According to DFT-PBE, an atomically thin sheet of B2PN (uniaxially strained by +1.6% along a shortest lattice vector) has an ionization energy of 5.18 eV.
At the DFT-PBE level, a sheet of WMoSe4 (+2.25% uniaxial strain along a shortest lattice vector) shows an ionization energy of 5.25 eV.
According to DFT-r2SCAN, an atomically thin sheet of W2SSe3 (in-plane uniaxial ε = -0.8%, ⊥ shortest lattice translation) (remark: doubtful) has an ionization energy of 5.59 eV.
According to PW91, a sheet of NbReS4 has an ionization energy of 5.77 eV.
According to DFT-r2SCAN, a sheet of InGaSe2 (+0.75% biaxial strain in its plane) (remark: doubtful) has an ionization energy of 6.22 eV.
According to HSE06@PBE, a sheet of H4MgCdO4 has an ionization energy of 5.53 eV.
According to r2SCAN+rVV10, an atomically thin sheet of SnSb2S2Te2 (in-plane εxx = εyy = +0.5%) (remark: doubtful) has an ionization energy of 4.65 eV.
At the DFT-PBE level, a sheet of ZrS2 (on the lattice of SnS2) shows an ionization energy of 6.48 eV.
According to PW91, an atomically thin sheet of Hf3Se5Te has an ionization energy of 5.24 eV.
According to DFT-r2SCAN, an atomically thin sheet of Hf2Zr3S10 (in-plane εxx = εyy = +1.2%) has an ionization energy of 6.86 eV.
At the DFT-PBE level, an atomically thin sheet of BiSb5Te9 shows an ionization energy of 5.07 eV.
According to DFT-PBE, an atomically thin sheet of molybdenum(IV) telluride has an ionization energy of 4.88 eV.